Relaxed structures from a DFT study of Cu substituting for Mo at the coincidence interface of tetragonal MoSi2(110) with O-terminated α-quartz SiO2(0001)

They can include metastable forms and reference structures, such as a clean host or a free molecule. Learned potentials proposed many of the starting structures, and made any amorphous part.

A periodic cell (CuMo46O84Si129), relaxed in r2SCAN with the first 48 atoms held:
260
Lattice="13.5521 0 0 6.7438 11.755 0 -0.2335 0.089 22.9267" pbc="T T T"
Si 16.516 5.208 0.252
Si 14.206 8.975 0.281
Si 16.353 10.419 0.336
Si 7.395 2.476 0.444
Si 11.933 5.32 0.374
Si 7.378 5.059 0.493
Si 9.69 6.48 0.521
Si 7.354 10.395 0.459
Si 11.919 10.469 0.474
Mo 9.691 11.632 0.635
Si 2.939 2.711 0.666
Mo 9.672 3.852 0.741
Mo 14.16 3.919 0.703
Mo 7.372 7.801 0.739
Mo 16.52 7.82 0.676
Mo 18.681 11.581 0.721
Si 5.207 1.284 0.845
Mo 5.17 3.839 0.82
Si 14.221 6.475 0.783
Mo 11.906 7.844 0.814
Mo 14.148 11.671 0.774
Si 9.551 1.259 0.918
Si 5.196 6.381 0.853
Si 9.777 9.135 0.862
Si 18.684 9.075 0.961
Si 13.561 1.619 1.105
Si 11.735 5.017 20.385
Si 16.52 6.663 20.63
Si 7.005 3.799 20.745
Si 12.997 10.16 20.708
Si 10.858 0.272 20.845
Si 2.146 1.629 20.866
O 11.549 3.495 20.899
Si 7.978 8.313 20.953
O 2.802 5.294 21.49
O 13.618 8.91 21.526
O 2.365 0.235 21.636
O 16.378 7.924 21.607
O 7.434 2.557 21.688
O 6.739 5.064 21.739
O 11.591 6.006 21.662
O 17.234 10.795 21.851
O 12.468 11.173 21.883
O 11.331 1.356 22
O 8.478 7.139 22.009
O 7.2 9.367 21.969
O 1.94 2.75 22.056
Si 11.523 3.014 22.494
Si 4.031 0.565 2.941
Mo 1.801 1.887 2.881
Si 8.576 3.206 2.909
Si 13.05 3.31 2.927
Si 6.304 4.485 2.927
Si 10.808 4.505 2.855
Si 15.313 4.532 2.894
Mo 8.558 5.828 2.934
Si 10.822 7.132 2.94
Si 15.356 7.15 2.921
Si 8.516 8.415 2.935
Si 13.062 8.456 2.913
Si 8.552 11.038 2.89
Si 13.071 11.022 2.902
Si 17.551 11.035 2.892
Si 8.535 0.554 3.005
Mo 6.291 1.894 3.007
Mo 10.837 1.876 2.983
Si 4.049 3.232 2.964
Mo 4.037 5.834 3.008
Mo 13.075 5.843 2.959
Si 6.312 7.118 2.977
Si 17.536 8.422 3.019
Mo 6.299 9.731 3.011
Mo 10.788 9.747 3.016
Mo 15.329 9.732 3.003
Si 13.075 0.473 3.066
Si 0.671 1.261 5.213
Si 5.189 1.25 5.186
Si 9.717 1.26 5.203
Si 2.896 2.551 5.188
Si 7.437 2.557 5.22
Si 11.944 2.56 5.214
Mo 5.169 3.861 5.221
Mo 9.697 3.859 5.202
Mo 14.206 3.85 5.19
Si 2.903 5.175 5.223
Si 7.444 5.169 5.192
Si 11.945 5.172 5.209
Si 5.151 6.468 5.213
Si 9.665 6.457 5.178
Si 14.182 6.472 5.182
Mo 7.423 7.766 5.224
Mo 11.937 7.773 5.213
Mo 16.45 7.776 5.247
Si 5.163 9.082 5.227
Si 9.68 9.086 5.2
Si 14.205 9.096 5.189
Si 7.414 10.37 5.246
Si 11.93 10.386 5.223
Si 16.435 10.382 5.215
Mo 9.651 11.716 5.199
Mo 14.181 11.701 5.227
Mo 18.699 11.701 5.235
Si 4.033 0.58 7.42
Si 10.815 7.114 7.445
Mo 6.302 9.727 7.429
Mo 10.799 9.731 7.45
Si 8.572 0.612 7.456
Si 13.054 0.601 7.493
Mo 1.777 1.91 7.452
Mo 6.308 1.903 7.463
Mo 10.814 1.928 7.46
Si 4.052 3.224 7.46
Si 8.583 3.217 7.498
Si 13.071 3.212 7.516
Si 6.293 4.512 7.478
Si 10.822 4.492 7.535
Si 15.328 4.51 7.518
Mo 4.032 5.821 7.464
Mo 8.559 5.796 7.468
Mo 13.08 5.809 7.469
Si 6.3 7.143 7.506
Si 15.326 7.145 7.468
Si 8.546 8.409 7.489
Si 13.065 8.435 7.472
Mo 15.312 9.769 7.481
Si 8.517 11.029 7.479
Si 17.605 11.05 7.519
Si 13.052 11.053 7.497
Si 17.585 8.448 7.554
Si 5.12 1.26 9.632
Si 2.931 2.452 9.645
Mo 5.147 3.866 9.622
Mo 9.585 11.663 9.635
Mo 11.955 0.078 9.683
Si 9.751 1.298 9.714
Si 14.159 1.286 9.676
Si 7.378 2.574 9.73
Si 7.451 5.123 9.714
Si 2.961 5.268 9.746
Si 9.72 6.445 9.683
Si 5.137 6.521 9.71
Si 14.211 6.493 9.713
Mo 7.5 7.696 9.732
Mo 11.962 7.76 9.656
Mo 16.408 7.825 9.699
Si 9.724 9.048 9.734
Si 14.186 9.149 9.749
Si 7.317 10.309 9.714
Si 16.444 10.458 9.693
Mo 14.126 11.743 9.694
Mo 14.315 3.837 9.785
Mo 9.725 3.868 9.78
Si 12.056 5.079 9.759
Si 11.846 10.37 9.751
Cu 5.187 9.113 9.967
Mo 11.95 2.481 10.778
Si 6.744 0.566 11.92
O 10.006 3.685 11.93
Si 15.611 3.957 11.865
Si 16.685 8.759 11.93
Si 8.892 11.333 11.887
Si 7.633 6.749 11.953
Si 12.305 7.594 11.985
O 3.521 3.266 12.32
O 5.394 1.311 12.492
O 12.49 1.994 12.593
O 7.558 11.785 12.709
O 8.72 5.865 12.774
O 13.597 6.995 12.778
O 18.107 8.814 12.763
O 15.696 9.708 12.815
O 9.595 10.221 12.825
O 6.288 6.721 12.906
O 15.295 4.928 13.131
O 7.634 0.272 13.249
Si 9.421 4.443 13.226
O 11.33 8.138 13.163
Si 4.5 2.401 13.315
Si 13.374 1.026 13.541
Si 5.515 7.906 13.706
Si 14.365 6.049 13.847
Si 10.454 9.32 13.834
Si 15.218 10.799 13.908
O 8.245 3.609 14.036
O 5.561 3.366 14.057
O 3.504 1.605 14.312
O 10.627 4.824 14.253
O 6.684 8.841 14.333
O 12.376 0.134 14.457
O 14.39 1.867 14.502
O 11.507 10.315 14.547
O 16.498 11.418 14.639
O 13.242 5.307 14.725
O 15.389 6.977 14.693
O 4.542 7.233 14.798
O 9.378 8.597 14.783
O 14.185 10.069 14.908
Si 6.91 3.52 14.966
Si 2.239 1.817 15.318
Si 11.765 5.1 15.363
Si 7.891 8.691 15.411
Si 17.855 11.74 15.448
Si 16.716 7.067 15.629
Si 12.733 10.224 15.606
O 6.714 4.875 15.824
O 6.98 2.248 15.977
O 2.408 3.242 16.033
O 10.868 1.366 16.245
O 11.398 6.451 16.186
O 7.66 7.327 16.201
O 11.887 3.827 16.349
O 2.287 0.598 16.377
O 7.856 9.975 16.365
O 3.325 5.699 16.452
O 12.499 8.899 16.47
O 18.126 10.511 16.47
O 12.689 11.583 16.46
O 16.543 8.36 16.584
Si 7.265 5.943 16.9
Si 6.561 1.17 17.114
Si 2.678 4.389 17.129
Si 11.31 2.585 17.202
Si 11.956 7.574 17.208
Si 8.49 11.128 17.285
Si 17.347 9.475 17.45
O 8.618 5.341 17.542
O 14.807 4.806 17.767
O 7.922 0.753 17.899
O 10.003 3.104 18.007
O 6.106 6.286 17.974
O 13.24 6.988 17.986
O 5.402 1.758 18.083
O 12.474 2.044 18.193
O 3.737 3.84 18.204
O 10.728 8.055 18.157
O 9.713 10.532 18.171
O 7.27 11.644 18.192
O 4.914 8.71 18.344
O 16.254 10.328 18.298
Si 9.356 4.441 18.653
Si 14.173 5.921 18.757
Si 5.561 7.383 19.042
Si 15.34 11.496 18.966
Si 13.248 0.939 19.081
Si 4.546 2.739 19.057
Si 10.353 9.339 19.073
O 10.568 5.311 19.296
O 15.386 6.703 19.465
O 8.229 4.052 19.733
O 13.217 5.135 19.781
O 11.721 9.812 19.779
O 14.137 10.841 19.803
O 9.575 0.617 19.936
O 3.447 1.931 19.936
O 4.435 6.672 19.93
O 6.865 7.811 19.914
O 18.9 11.813 19.912
O 0.763 1.688 20.03
O 5.614 3.5 19.989
O 9.247 8.911 20.181

A periodic cell (CuMo46O84Si129), relaxed in r2SCAN with the first 48 atoms held:
260
Lattice="13.5521 0 0 6.7438 11.755 0 -0.2335 0.089 22.9267" pbc="T T T"
Si 16.516 5.208 0.252
Si 14.206 8.975 0.281
Si 16.353 10.419 0.336
Si 7.395 2.476 0.444
Si 11.933 5.32 0.374
Si 7.378 5.059 0.493
Si 9.69 6.48 0.521
Si 7.354 10.395 0.459
Si 11.919 10.469 0.474
Mo 9.691 11.632 0.635
Si 2.939 2.711 0.666
Mo 9.672 3.852 0.741
Mo 14.16 3.919 0.703
Mo 7.372 7.801 0.739
Mo 16.52 7.82 0.676
Mo 18.681 11.581 0.721
Si 5.207 1.284 0.845
Mo 5.17 3.839 0.82
Si 14.221 6.475 0.783
Mo 11.906 7.844 0.814
Mo 14.148 11.671 0.774
Si 9.551 1.259 0.918
Si 5.196 6.381 0.853
Si 9.777 9.135 0.862
Si 18.684 9.075 0.961
Si 13.561 1.619 1.105
Si 11.735 5.017 20.385
Si 16.52 6.663 20.63
Si 7.005 3.799 20.745
Si 12.997 10.16 20.708
Si 10.858 0.272 20.845
Si 2.146 1.629 20.866
O 11.549 3.495 20.899
Si 7.978 8.313 20.953
O 2.802 5.294 21.49
O 13.618 8.91 21.526
O 2.365 0.235 21.636
O 16.378 7.924 21.607
O 7.434 2.557 21.688
O 6.739 5.064 21.739
O 11.591 6.006 21.662
O 17.234 10.795 21.851
O 12.468 11.173 21.883
O 11.331 1.356 22
O 8.478 7.139 22.009
O 7.2 9.367 21.969
O 1.94 2.75 22.056
Si 11.523 3.014 22.494
Si 4.029 0.565 2.94
Mo 1.8 1.888 2.88
Si 8.578 3.207 2.912
Si 13.049 3.309 2.929
Si 6.305 4.485 2.926
Si 10.808 4.505 2.857
Si 15.312 4.532 2.894
Mo 8.556 5.831 2.933
Si 10.821 7.132 2.939
Si 15.356 7.15 2.921
Si 8.515 8.414 2.935
Si 13.062 8.455 2.913
Si 8.55 11.039 2.891
Si 13.071 11.022 2.9
Si 17.552 11.036 2.892
Si 8.536 0.555 3.005
Mo 6.292 1.894 3.005
Mo 10.836 1.874 2.982
Si 4.049 3.232 2.963
Mo 4.038 5.834 3.007
Mo 13.075 5.843 2.957
Si 6.312 7.119 2.975
Si 17.538 8.423 3.02
Mo 6.297 9.729 3.013
Mo 10.787 9.747 3.014
Mo 15.329 9.732 3.001
Si 13.074 0.475 3.07
Si 5.188 1.25 5.179
Si 0.668 1.256 5.22
Si 9.719 1.26 5.208
Si 2.895 2.551 5.186
Si 7.437 2.556 5.218
Si 11.943 2.563 5.217
Mo 14.202 3.849 5.191
Mo 5.169 3.863 5.218
Mo 9.693 3.866 5.2
Si 7.446 5.168 5.191
Si 11.941 5.17 5.215
Si 16.454 5.175 5.224
Si 5.151 6.468 5.209
Si 9.666 6.453 5.177
Si 14.18 6.469 5.181
Mo 7.421 7.772 5.232
Mo 11.935 7.773 5.208
Mo 16.452 7.775 5.243
Si 5.167 9.09 5.243
Si 9.677 9.086 5.199
Si 14.204 9.094 5.189
Si 7.408 10.372 5.246
Si 11.929 10.385 5.217
Si 16.435 10.38 5.209
Mo 9.648 11.713 5.196
Mo 14.179 11.697 5.223
Mo 18.707 11.691 5.242
Si 4.039 0.579 7.411
Si 8.564 0.606 7.45
Mo 1.788 1.901 7.441
Mo 10.787 1.913 7.431
Si 10.811 7.114 7.437
Si 15.325 7.136 7.445
Mo 10.792 9.732 7.441
Si 13.046 0.632 7.509
Mo 6.303 1.903 7.453
Si 4.052 3.222 7.454
Si 8.586 3.214 7.502
Si 13.072 3.206 7.53
Si 6.296 4.511 7.474
Si 15.326 4.502 7.53
Mo 4.031 5.832 7.458
Mo 8.56 5.795 7.475
Mo 13.076 5.819 7.471
Si 6.294 7.124 7.5
Si 8.551 8.414 7.483
Si 13.061 8.438 7.465
Si 17.61 8.459 7.54
Mo 6.278 9.713 7.503
Mo 15.313 9.748 7.475
Si 8.513 11.035 7.481
Si 13.047 11.05 7.485
Si 17.584 11.051 7.52
Si 10.826 4.474 7.575
Si 5.123 1.257 9.627
Si 2.936 2.45 9.642
Mo 5.156 3.86 9.61
Mo 11.956 7.782 9.645
Mo 9.609 11.665 9.627
Si 9.731 1.243 9.719
Si 0.645 1.281 9.695
Si 7.367 2.542 9.713
Si 7.474 5.108 9.709
Si 2.954 5.228 9.727
Si 5.13 6.477 9.738
Si 9.733 6.459 9.674
Si 14.183 6.485 9.71
Mo 7.462 7.719 9.722
Mo 16.444 7.839 9.702
Si 9.732 9.052 9.727
Si 14.181 9.147 9.75
Si 11.845 10.377 9.749
Mo 14.112 11.736 9.679
Mo 18.684 11.674 9.68
Mo 14.35 3.863 9.779
Si 12.078 5.15 9.798
Si 7.397 10.341 9.768
Si 16.373 10.476 9.753
Mo 9.705 3.876 9.854
Mo 18.68 9.179 10.165
Cu 11.155 2.057 11.349
Si 6.759 0.542 11.916
O 9.844 3.749 11.94
Si 15.585 3.92 11.9
Si 7.578 6.763 11.93
Si 16.651 8.733 11.933
Si 8.97 11.335 11.907
Si 12.296 7.574 11.972
O 3.498 3.226 12.331
O 5.427 1.314 12.502
O 18.238 8.84 12.543
O 12.498 1.829 12.619
O 13.607 6.959 12.725
O 9.721 10.167 12.739
O 8.687 5.949 12.801
O 7.671 11.712 12.799
O 6.252 6.693 12.913
O 15.739 9.633 12.922
O 7.656 0.223 13.233
O 15.3 4.91 13.162
O 11.338 8.054 13.194
Si 4.495 2.378 13.32
Si 9.337 4.516 13.266
Si 13.403 0.956 13.561
Si 5.52 7.938 13.648
Si 14.337 6.031 13.836
Si 10.51 9.296 13.824
Si 15.268 10.802 13.945
O 5.519 3.376 14.068
O 8.184 3.667 14.07
O 3.526 1.56 14.321
O 10.575 4.843 14.263
O 6.695 8.842 14.301
O 14.416 1.858 14.496
O 11.602 10.283 14.494
O 16.574 11.46 14.585
O 19.244 11.791 14.572
O 13.194 5.297 14.687
O 15.312 6.979 14.718
O 4.419 7.383 14.679
O 9.394 8.675 14.798
Si 6.853 3.519 14.992
O 14.264 10.121 15.008
Si 2.248 1.772 15.317
Si 11.734 5.098 15.358
Si 7.893 8.68 15.397
Si 17.91 11.713 15.464
Si 16.672 7.071 15.6
Si 12.767 10.222 15.621
O 6.642 4.841 15.891
O 6.951 2.216 15.958
O 2.437 3.176 16.075
O 7.677 7.262 16.095
O 11.39 6.447 16.194
O 2.282 0.517 16.336
O 10.902 1.335 16.268
O 11.866 3.821 16.334
O 3.361 5.658 16.333
O 7.807 9.896 16.435
O 12.51 8.887 16.461
O 18.079 10.459 16.474
O 12.649 11.569 16.49
O 16.518 8.297 16.642
Si 7.255 5.942 16.896
Si 6.534 1.163 17.119
Si 2.704 4.39 17.096
Si 11.31 2.581 17.203
Si 11.957 7.571 17.208
Si 8.464 11.093 17.285
O 8.607 5.345 17.546
Si 17.307 9.45 17.473
O 14.837 4.848 17.723
O 7.902 0.759 17.902
O 9.993 3.103 17.994
O 6.107 6.348 17.955
O 13.238 6.991 17.991
O 5.382 1.776 18.077
O 12.472 2.074 18.213
O 3.753 3.891 18.208
O 10.728 8.059 18.152
O 9.692 10.526 18.185
O 7.254 11.662 18.175
O 16.213 10.318 18.3
O 4.881 8.729 18.392
Si 9.352 4.439 18.65
Si 14.178 5.921 18.746
Si 15.327 11.504 18.967
Si 13.243 0.949 19.08
Si 4.538 2.763 19.053
Si 5.552 7.402 19.055
Si 10.351 9.338 19.075
O 10.565 5.307 19.297
O 15.383 6.702 19.47
O 8.228 4.049 19.731
O 13.215 5.123 19.76
O 11.721 9.811 19.778
O 14.129 10.857 19.813
O 9.576 0.616 19.932
O 3.434 1.953 19.926
O 4.438 6.66 19.935
O 6.86 7.817 19.922
O 18.898 11.816 19.909
O 0.761 1.683 20.036
O 5.614 3.504 19.992
O 9.253 8.901 20.187

A periodic cell (CuMo46O84Si129), relaxed in r2SCAN with the first 48 atoms held:
260
Lattice="13.5521 0 0 6.7438 11.755 0 -0.2335 0.089 22.9267" pbc="T T T"
Si 16.516 5.208 0.252
Si 14.206 8.975 0.281
Si 16.353 10.419 0.336
Si 7.395 2.476 0.444
Si 11.933 5.32 0.374
Si 7.378 5.059 0.493
Si 9.69 6.48 0.521
Si 7.354 10.395 0.459
Si 11.919 10.469 0.474
Mo 9.691 11.632 0.635
Si 2.939 2.711 0.666
Mo 9.672 3.852 0.741
Mo 14.16 3.919 0.703
Mo 7.372 7.801 0.739
Mo 16.52 7.82 0.676
Mo 18.681 11.581 0.721
Si 5.207 1.284 0.845
Mo 5.17 3.839 0.82
Si 14.221 6.475 0.783
Mo 11.906 7.844 0.814
Mo 14.148 11.671 0.774
Si 9.551 1.259 0.918
Si 5.196 6.381 0.853
Si 9.777 9.135 0.862
Si 18.684 9.075 0.961
Si 13.561 1.619 1.105
Si 11.735 5.017 20.385
Si 16.52 6.663 20.63
Si 7.005 3.799 20.745
Si 12.997 10.16 20.708
Si 10.858 0.272 20.845
Si 2.146 1.629 20.866
O 11.549 3.495 20.899
Si 7.978 8.313 20.953
O 2.802 5.294 21.49
O 13.618 8.91 21.526
O 2.365 0.235 21.636
O 16.378 7.924 21.607
O 7.434 2.557 21.688
O 6.739 5.064 21.739
O 11.591 6.006 21.662
O 17.234 10.795 21.851
O 12.468 11.173 21.883
O 11.331 1.356 22
O 8.478 7.139 22.009
O 7.2 9.367 21.969
O 1.94 2.75 22.056
Si 11.523 3.014 22.494
Si 4.03 0.563 2.945
Mo 1.8 1.883 2.888
Si 8.579 3.204 2.909
Si 13.049 3.308 2.924
Si 6.304 4.48 2.926
Si 10.806 4.501 2.854
Si 15.309 4.53 2.894
Mo 8.557 5.829 2.943
Si 10.822 7.133 2.939
Si 15.355 7.149 2.917
Si 8.515 8.41 2.933
Si 13.062 8.456 2.913
Si 8.553 11.037 2.888
Si 13.071 11.023 2.903
Si 17.549 11.034 2.882
Si 8.534 0.553 3.009
Mo 6.29 1.891 3.013
Mo 10.835 1.868 2.994
Si 4.049 3.228 2.964
Mo 4.037 5.832 3.012
Mo 13.075 5.843 2.962
Si 6.314 7.117 2.974
Si 17.535 8.42 3.017
Mo 6.297 9.727 3.013
Mo 10.787 9.747 3.023
Mo 15.329 9.73 3.016
Si 13.067 0.472 3.067
Si 5.189 1.246 5.193
Si 0.677 1.264 5.208
Si 9.721 1.257 5.211
Si 2.892 2.547 5.19
Si 7.436 2.55 5.223
Si 11.944 2.557 5.216
Mo 14.204 3.846 5.196
Mo 5.168 3.854 5.227
Mo 9.697 3.856 5.214
Si 2.9 5.167 5.222
Si 7.446 5.16 5.188
Si 11.945 5.172 5.204
Si 5.15 6.456 5.201
Si 9.663 6.451 5.173
Si 14.179 6.471 5.176
Mo 7.416 7.773 5.244
Mo 11.936 7.777 5.221
Si 5.163 9.083 5.227
Si 9.684 9.085 5.204
Si 14.203 9.1 5.196
Si 7.418 10.366 5.218
Si 11.932 10.387 5.229
Si 16.433 10.38 5.218
Mo 9.648 11.712 5.219
Mo 14.183 11.698 5.244
Mo 16.452 7.775 5.255
Mo 18.709 11.679 5.255
Si 4.028 0.582 7.44
Si 13.072 0.615 7.425
Si 10.816 7.117 7.436
Si 8.576 0.623 7.473
Mo 1.75 1.901 7.483
Mo 6.305 1.898 7.478
Mo 10.821 1.928 7.479
Si 4.048 3.213 7.464
Si 8.582 3.219 7.5
Si 13.059 3.22 7.539
Si 6.292 4.496 7.481
Si 10.824 4.498 7.516
Si 15.32 4.51 7.517
Mo 4.028 5.807 7.46
Mo 8.556 5.794 7.474
Mo 13.078 5.82 7.465
Si 6.298 7.078 7.488
Si 15.312 7.132 7.46
Si 8.567 8.396 7.478
Si 13.066 8.442 7.478
Si 17.57 8.398 7.504
Mo 6.278 9.692 7.513
Mo 10.795 9.736 7.472
Mo 15.329 9.784 7.52
Si 8.509 11.026 7.499
Si 13.059 11.056 7.517
Si 17.588 11.064 7.541
Cu 11.948 0.247 9.55
Si 5.122 1.271 9.65
Mo 5.139 3.866 9.618
Si 9.792 1.324 9.736
Si 14.11 1.336 9.722
Si 2.919 2.473 9.659
Si 7.368 2.603 9.746
Si 7.457 5.117 9.726
Si 12.057 5.101 9.741
Si 2.944 5.251 9.749
Si 9.732 6.444 9.659
Si 5.112 6.497 9.739
Si 14.192 6.486 9.715
Mo 7.461 7.701 9.715
Mo 11.952 7.766 9.66
Mo 16.419 7.806 9.672
Si 9.718 9.025 9.742
Mo 9.545 11.682 9.662
Mo 14.161 11.761 9.713
Mo 9.738 3.889 9.771
Mo 14.303 3.857 9.783
Si 14.18 9.137 9.76
Mo 5.21 9.215 9.785
Si 11.831 10.389 9.771
Si 16.386 10.455 9.817
Si 7.41 10.324 9.857
Mo 11.852 2.589 10.824
Si 6.754 0.568 11.933
O 10.068 3.684 11.939
Si 15.616 3.974 11.861
Si 7.649 6.726 11.923
Si 16.699 8.76 11.888
Si 8.866 11.4 11.921
Si 12.284 7.607 11.985
O 3.523 3.274 12.321
O 5.401 1.305 12.514
O 12.432 2.05 12.621
O 18.206 8.842 12.592
O 0.784 0.11 12.719
O 8.749 5.854 12.742
O 13.564 7.002 12.789
O 6.328 6.726 12.906
O 15.746 9.655 12.867
O 9.552 10.271 12.854
O 15.297 4.954 13.122
O 11.307 8.183 13.144
O 7.643 0.234 13.25
Si 9.434 4.437 13.224
Si 4.492 2.401 13.317
Si 13.332 1.085 13.557
Si 5.528 7.939 13.637
Si 14.345 6.052 13.846
Si 10.431 9.353 13.834
Si 15.223 10.766 13.924
O 8.236 3.605 14.002
O 5.549 3.363 14.069
O 3.473 1.609 14.297
O 10.611 4.819 14.278
O 6.67 8.867 14.318
O 12.352 0.163 14.463
O 14.356 1.91 14.53
O 11.489 10.336 14.556
O 13.229 5.284 14.709
O 15.342 6.981 14.72
O 4.47 7.305 14.674
O 16.482 11.404 14.674
O 9.363 8.6 14.771
O 14.168 10.041 14.903
Si 6.912 3.523 14.956
Si 2.221 1.839 15.319
Si 11.763 5.095 15.374
Si 7.876 8.707 15.399
Si 17.844 11.748 15.465
Si 16.707 7.088 15.593
Si 12.721 10.23 15.605
O 6.731 4.883 15.81
O 6.997 2.257 15.973
O 2.427 3.262 16.027
O 11.407 6.451 16.191
O 7.636 7.343 16.188
O 10.846 1.371 16.262
O 2.273 0.618 16.377
O 11.889 3.825 16.361
O 3.371 5.714 16.403
O 7.853 9.991 16.352
O 12.475 8.913 16.476
O 18.14 10.522 16.484
O 12.701 11.595 16.451
O 16.561 8.367 16.57
Si 7.266 5.955 16.893
Si 6.564 1.182 17.11
Si 2.702 4.423 17.108
Si 11.302 2.588 17.216
Si 11.949 7.582 17.214
Si 8.486 11.139 17.28
Si 17.352 9.48 17.45
O 8.621 5.363 17.542
O 14.828 4.856 17.733
O 7.917 0.763 17.906
O 9.995 3.117 18.011
O 6.103 6.29 17.967
O 13.237 7.012 17.996
O 5.395 1.777 18.066
O 12.465 2.043 18.203
O 3.744 3.87 18.2
O 10.716 8.056 18.159
O 9.71 10.537 18.163
O 7.266 11.645 18.193
O 4.912 8.712 18.349
O 16.248 10.33 18.289
Si 9.351 4.456 18.654
Si 14.172 5.935 18.75
Si 4.541 2.753 19.048
Si 5.561 7.383 19.041
Si 15.338 11.498 18.965
Si 13.246 0.937 19.085
Si 10.348 9.346 19.071
O 10.564 5.32 19.303
O 15.381 6.71 19.473
O 8.222 4.061 19.727
O 13.212 5.129 19.758
O 11.719 9.815 19.777
O 14.138 10.839 19.803
O 9.577 0.616 19.933
O 3.437 1.943 19.921
O 4.434 6.668 19.926
O 6.866 7.806 19.913
O 18.9 11.807 19.914
O 0.759 1.686 20.034
O 5.613 3.497 19.99
O 9.242 8.921 20.18
